DFT results

Task: estimate the r²SCAN+rVV10 result for the reaction AlCl3(g) → AlCl2* + Cl* (dissociative adsorption; the two halves go to the two atoms of one dimer) at whichever two nearby dimer atoms give the lowest path (bare Si and bare Si) on clean Si(001)-2×1 (2.36 nm² cell) (remark: the saddle may be that of another motion).
Answer: Al-Si distance at the transition state (a bond that the reaction forms) 2.42 Å, Cl-Si distance at the transition state (a bond that the reaction forms) 2.09 Å and Al-Cl distance at the transition state (a bond that the reaction breaks) 3.85 Å